DFT results

Task: estimate the HSE06 ΔSCF on r2SCAN+rVV10 geometries result for a surface O atom (bonded to H and Zn, and to Si of the adsorbate; donating an H bond to O; 0.1 Å above the adsorbate-free surface's top heavy atom) beside reacted SiH2I2 (split into SiH2 (on O), I (on Zn) and I (on In)) on amorphous InGaZnO4 with 6.9 OH groups/nm² (coverage 0.86 per nm²) (remark: its lab check passed, but had no case like this; one small patch, and a learned potential made the glass; the surface is metastable, as it has a lower form; other products may be lower).
Answer: O 1s core-level binding energy (CLBE, from the surface's pre-adsorption vacuum level, aligned to one measured peak) 536.78 eV and XPS chemical shift of O 1s from the substrate component 2.25 eV

Q: What does r2SCAN+rVV10 give for polar orthorhombic (Pca21) ZrO2 with Sr on 6.25% of the cation sites and Mo on 6.25% of the cation sites (stress-free, one quasi-random Zr28Sr2Mo2O64 cell) (remark: not checked against measurements; uncertain, as one strain is very soft)?
A: The polycrystalline bulk modulus in the Hill approximation is 166 GPa and the shear modulus (Voigt–Reuss–Hill average) is 90 GPa.

Q: What does RPBE//rev-vdW-DF2 give for the reaction Ir(Me-amd)* + H* → Ir* + HMe-amd* on Ir(111) (HMe-amd: N,N'-dimethylacetamidine, Me-amd: N,N'-dimethylacetamidinate) (remark: this method puts whole depositions too far uphill)?
A: The reaction energy with each species adsorbed separately is 1.26 eV.

Q: What does PBEsol ΔSCF on r2SCAN+rVV10 geometries give for a Si atom (in ClH3NSi; bonded to H, N and Cl, and to N of the surface) of the adsorbed product of the step N-SiHCl2* + NH3 → N-SiHCl(NH2)* + HCl (earlier: SiHCl3 binds at N-H and loses Cl as HCl) on β-Si3N4(0001) slab terminated by 6.0 NH2 and 6.0 NH per square nanometer of surface (coverage 0.67 per nm²) (remark: not checked against measurements; the product may have lower forms)?
A: The E_B(Si 2p3/2) − E_B(Si 2p3/2 of gaseous SiHCl3, site bonded to H and 3 Cl) is -3.43 eV.

Q: What does r2SCAN+rVV10 give for tetragonal (P42/nmc) ZrO2 with Sr on 3.12% of the cation sites and compensating vacancies on 1.56% of the O sites (clamped to the polar phase's (111) plane at -3% biaxial strain, in its own lowest orientation, one quasi-random Zr31SrO63 cell) (remark: the tetragonal cell is distorted, and is tetragonal only on average)?
A: The average transverse effective charge Z*_T of Sr is 2.65 e, the average transverse effective charge Z*_T of Zr is 5.26 e and the average transverse effective charge Z*_T of O is -2.63 e.

Task: estimate the transition-state theory on ωB97M-V//r2SCAN+rVV10 result for the reaction Ge-H* + HfCl4 → Ge-HfCl3* + HCl (ligand exchange on a hydrogen-ended surface) on H-terminated Ge(111) with one H per top-layer Ge atom (1.25 nm² cell) (remark: not checked against measurements).
Answer: log10 of the rate in s⁻¹ per unoccupied site for gas-phase reactant at 1 Torr crossing the barrier at 100 °C -18.8, log10 of the rate in s⁻¹ per unoccupied site for gas-phase reactant at 1 Torr crossing the barrier at 200 °C -14.6, log10 of the rate in s⁻¹ per unoccupied site for gas-phase reactant at 1 Torr crossing the barrier at 300 °C -11.7, log10 of the rate in s⁻¹ per unoccupied site for gas-phase reactant at 1 Torr crossing the barrier at 400 °C -9.7, log10 of the rate constant in s⁻¹ from the adsorbed state at 100 °C -13.2 and log10 of the rate constant in s⁻¹ from the adsorbed state at 200 °C -7.7

Q: What does r2SCAN + T-matrix and Boltzmann transport give for the point defect Mo_{C} in 4H-SiC (4H polytype, hexagonal (h) C site, charge +2, Mo relaxed off the site, like an interstitial beside a vacancy, no free-carrier scattering, 1e20 defects/cm³, averaged over directions) (remark: this method missed its lab check on dopants that give free carriers; the defect's scattering is probably a little low)?
A: The κ_L reduction at room temperature is 72 % and the defect-induced thermal resistivity at room temperature is 6.0 m K/kW.

Task: estimate the r2SCAN with a full core hole result for a hydroxyl's O at interstitial H (charge +1) in amorphous mixed oxide of indium, gallium and zinc in the atomic proportions 1:1:4 (remark: such values missed their lab check; a learned potential made the glass; some sites include a lasting rearrangement of the glass).
Answer: average centre of mass of the K-edge X-ray absorption spectra of the 4 oxygen atoms bound to 1 In and 2 Zn, taken between 528 and 548 eV with 1 eV broadening on an energy axis calibrated to the measured ZnO peak 539.51 eV, site-averaged O K-edge XANES centroid for O coordinated by 3 Zn (3 sites, range 528–548 eV, broadening 1 eV, aligned to the experimental ZnO peak) 539.44 eV, O K-edge onset shift relative to the same atom without the defect, averaged over 15 sites 1.76 eV, edge-onset shift ΔE in the O K-edge absorption spectrum versus the same atom in the defect-free host, lowest of 15 sites 1.24 eV, O K-edge XANES onset shift vs. the same atom without the defect (max of 15 sites) 2.39 eV and site-to-site variation in the shift of the oxygen K-edge onset (1σ, 15 sites) 0.30 eV